Calculated properties

DFT-PBEsol run on HgAl4As4S in R3m, rhombohedral, fixed HgGa4As4S cell finished: lowest q = 0 optical phonon frequency ν_opt (minus sign if imaginary) = 27.39 cm^-1